{"formula": "HfPtSSe3", "sg": "Pm, no. 6", "case": "2D sheet, number of layers: 2", "xc": "PBE+D3(BJ)", "cleavage energy [J m-2]": 0.52}